DFT results

## InGaZnO4 in a low-density amorphous state at 5.24 g/cm³, O atom (bonded to 1 In, 1 Ga and 1 Zn; 2.90 Å from the defect) at interstitial H (charge +1; as a hydroxyl; nearest metals Zn at 2.6 Å, In at 2.6 Å, In at 2.7 Å, Zn at 2.9 Å and Zn at 3.1 Å)
r²SCAN results
remark: not checked against measurements; a learned potential made the glass; without the cell's charged background, about 0.2 eV higher per unit of positive charge; with the core hole its sign may differ
initial-state ΔBE(O 1s) vs. the O mean in the defect-free film: 0.71 eV
initial-state O 1s core-level shift (CLS) from the same atom's binding energy in the pristine structure: 0.34 eV